DFT-PBEsol gives a titanium atom occupying a hafnium lattice site in HfCuSn [P6_3mc, hexagonal] (1-in-12 replacement) a substitution energy E_sub of 0.17 eV.
DFT-r2SCAN predicts that a gallium atom occupying a thallium lattice site in Tl2Pt2O7 pyrochlore (1-in-8 replacement) has a substitution energy E_sub of -1.95 eV.
PET-OMat-S+D3(BJ) (machine-learned potential) predicts that a lead atom occupying an indium lattice site (site 2 of 2) in In2Al5As5Sb2 [Cm, monoclinic] (1-in-6 replacement) has a substitution energy E_sub of 1.13 eV.
DFT-HSE06 gives a titanium atom occupying a niobium lattice site (next to 2 Au and 12 Nb) in Nb3Au2 [I4/mmm, tetragonal] (1-in-15 replacement) a substitution energy E_sub of 0.29 eV.